First-principles data

N vacancy near the interface of SiO2 on Si3N4 (model 2), z = 2.2 Å into a-Si₃N₄ (z = 0 at interface 2), bonding neighbors: 3 Si | TASK (remark: one site in one model; a metastable level in HSE06; the glass itself may hold the carrier; the same calculation in HSE06 missed its lab check) | (-1/-2) charge transition level above the VBM of amorphous Si₃N₄: 4.38 eV